According to HSE06, a lattice vacancy next to an interstitial Cl atom in diamond cubic Si (No. 227) (lowest-energy configuration for each charge state) (remark: the spin is unsure) has a relaxation volume in charge state 0 of 12.2 Å^3, a lowest (most negative or least positive) strain derivative of the formation energy among defect orientations, (001) biaxial tension, q = 0 of -96 meV/%, an upper bound over defect orientations of the formation energy change per unit tensile biaxial strain in the (001) plane, defect charge 0 of -91 meV/%, a strain derivative of the defect formation energy for uniaxial stress along [110] (tensile strain positive), charge state 0, minimum over defect orientations of -62 meV/% and a highest slope of formation energy vs. tensile strain among defect orientations, uniaxial stress along [110], charge 0 of -28 meV/%.
At the DD-r2SCAN level, an O substitutional next to the C self-interstitial in cubic diamond (C) (lowest-energy configuration for each charge state) shows a relaxation volume in charge state 0 of 9.8 Å^3, a lowest (most negative or least positive) strain derivative of the formation energy among defect orientations, (001) biaxial tension, q = 0 of -511 meV/%, an upper bound over defect orientations of the formation energy change per unit tensile biaxial strain in the (001) plane, defect charge 0 of -509 meV/%, a strain derivative of the defect formation energy for uniaxial stress along [110] (tensile strain positive), charge state 0, minimum over defect orientations of -462 meV/% and a highest slope of formation energy vs. tensile strain among defect orientations, uniaxial stress along [110], charge 0 of -44 meV/%.
At the PBEsol level, a Si-for-Ga substitution next to a missing Ga atom in cubic GaAs (most stable configuration on the diffusion path) (remark: the same calculation in r2SCAN missed its lab check) shows a relaxation volume for q = -2, EF at the VBM of -23.1 Å^3 and a V_rel (q = -2, EF = CBM) of -57.4 Å^3.
According to PBEsol, an Y-for-Ta substitution in rock-salt TaC (remark: not checked against measurements) has a V_rel of 6.3 Å^3, a strain derivative of the formation energy under tensile biaxial strain in the (001) plane of -225 meV/% and a strain derivative of the defect formation energy under uniaxial tension along [100] of -97 meV/%.
According to HSE06, a Zn-for-Sn substitution in rutile SnO2 (lowest-energy configuration for each charge state) (remark: not checked against measurements) has a relaxation volume for q = -2, EF at the VBM of 2.9 Å^3, a V_rel (q = -2, EF = CBM) of -14.7 Å^3, a gradient of formation energy against tensile biaxial strain, (001) plane, charge -2, p-type limit (EF at VBM) of -63 meV/% and a dE^f/dε under [100] uniaxial tension, charge state -2, EF = EV of -13 meV/%.
According to r2SCAN, a B-for-C substitution in 4H-SiC (lowest-energy configuration for each charge state) (remark: not checked against measurements) has a relaxation volume for q = -1, EF at the VBM of 5.2 Å^3, a V_rel (q = -1, EF = CBM) of 4.9 Å^3, a gradient of formation energy against tensile biaxial strain, (001) plane, charge -1, p-type limit (EF at VBM) of -102 meV/% and a dE^f/dε under [100] uniaxial tension, charge state -1, EF = EV of -41 meV/%.
At the r2SCAN level, a Ni-for-Al substitution in wurtzite AlN (No. 186) (lowest-energy configuration for each charge state) (remark: not checked against measurements) shows a relaxation volume for q = -2, EF at the VBM of 5.5 Å^3, a V_rel (q = -2, EF = CBM) of -8.0 Å^3, a gradient of formation energy against tensile biaxial strain, (001) plane, charge -2, p-type limit (EF at VBM) of -313 meV/% and a dE^f/dε under [100] uniaxial tension, charge state -2, EF = EV of -112 meV/%.
At the HSE06 level, a Si-for-Ge substitution in rutile GeO2 (lowest-energy configuration for each charge state) (remark: not checked against measurements) shows a relaxation volume in charge state 0 of -4.7 Å^3, a rate of change of formation energy with (001) in-plane biaxial tensile strain at charge 0 of 69 meV/% and a strain derivative of the defect formation energy under uniaxial tension along [100], charge state 0 of 19 meV/%.
According to HSE06, a F-for-O substitution next to an interstitial F atom in monoclinic HfO2 (lowest-energy configuration for each charge state) (remark: not checked against measurements) has a relaxation volume in charge state 0 of 0.7 Å^3, a rate of change of formation energy with (001) in-plane biaxial tensile strain at charge 0 of 12 meV/% and a strain derivative of the defect formation energy under uniaxial tension along [100], charge state 0 of 39 meV/%.
At the r2SCAN level, a W substitutional in hcp Ru (remark: the same calculation in PBEsol missed its lab check) shows a V_rel of 2.3 Å^3, a strain derivative of the formation energy under tensile biaxial strain in the (001) plane of -60 meV/% and a strain derivative of the defect formation energy under uniaxial tension along [100] of -22 meV/%.
According to r2SCAN, a Mg-for-Zr substitution next to a missing O atom in monoclinic ZrO2 (No. 14) (lowest-energy configuration for each charge state) (remark: not checked against measurements) has a relaxation volume for q = -1, EF at the VBM of -0.1 Å^3 and a V_rel (q = -1, EF = CBM) of -0.2 Å^3.
At the r2SCAN level, interstitial H in NiSi (Pnma) (most stable site, H next to 3 Ni and 2 Si) (remark: rough, from a coarse k-mesh) shows a V_rel of 3.0 Å^3.